Computed values

r2SCAN+SOC run on (001)-oriented Hf5TaRu6 surface (space group Immm), thickness t = 13.6 Å finished: vacuum work function = 4.4 eV
r²SCAN run on (100)-oriented SrRuSb2 surface (space group P4/nmm), thickness t = 10.9 Å finished: vacuum work function = 4.0 eV
PBEsol run on (110)-oriented MoFe2Pt3 surface (space group P4/mmm), thickness t = 3.8 Å finished: vacuum work function = 5.1 eV
r2SCAN+SOC run on (110)-oriented Zr2AuZn surface (space group P4/mmm), thickness t = 6.6 Å finished: vacuum work function = 3.8 eV
MGGAC run on IrBi2 (space group C2/m), (001) surface, 11.7 Å film finished: vacuum work function = 4.1 eV
HSE06 run on (10-10)-oriented Ca2MgRh3 surface (space group P6_3/mmc), thickness t = 4.7 Å finished: vacuum work function = 2.7 eV
vdW-DF3-opt1 run on (010)-oriented LaScC surface (space group Pmmn), thickness t = 4.6 Å finished: vacuum work function = 2.7 eV
LDA run on (110)-oriented Sc5RhAu4 surface (space group P4/mmm), thickness t = 4.7 Å finished: vacuum work function = 3.4 eV
HSE06 run on BaMnFeAs2 (space group I-4m2), (100) surface, 5.9 Å film finished: vacuum work function = 3.3 eV
HISS run on Y2GaSi2, film with its surfaces parallel to the (100) planes, film thickness ~8 Å, plane indexed on the ordered lattice finished: vacuum work function = 3.7 eV
optB88-vdW run on (101)-oriented Zr4RuRh surface (space group P4/mmm), thickness t = 12.5 Å finished: vacuum work function = 3.3 eV
HLE17 run on (110)-oriented NbIrCuAl surface (space group F-43m), thickness t = 8.7 Å finished: vacuum work function = 4.8 eV